2×1 reconstruction of Si(100) with one NH<sub>2</sub> and one H coadsorbed on each dimer and NH<sub>2</sub> at the same end of every dimer in a row, reaction Si-H* + aniline → Si-NHPh* + H2, slab cell with a surface area of 1.18 nm² by HSE06-D3(BJ)//r2SCAN+rVV10 (remark: not checked against measurements) → reaction energy (from the separated reactants to the adsorbed products) -0.59 eV, reaction energy (from the separated reactants to the separated products) -0.53 eV, desorption energy of the gaseous product 0.06 eV
the reaction CHCHCCHCHO* + O* → CCHCCHCHO* + OH* on Ru(0001) by RPBE//rev-vdW-DF2 (remark: not checked against measurements) → reaction energy (each species adsorbed separately) 0.46 eV
the reaction MoO2Cl2* + SiCl3* → MoO2Cl* + SiCl4* on Mo/Si-terminated tetragonal MoSi2(110) by rev-vdW-DF2 (remark: this method puts whole depositions too far uphill) → reaction energy (each species adsorbed separately) 0.53 eV
the reaction Pt(acac)* → Pt(CH3C(O)CHC(CH2)O)* + H* on Si-terminated PtSi(011) (axes b < a < c), acac: acetylacetonate by r2SCAN+rVV10//rev-vdW-DF2 (remark: this method puts whole depositions too far uphill) → reaction energy (each species adsorbed separately) -0.21 eV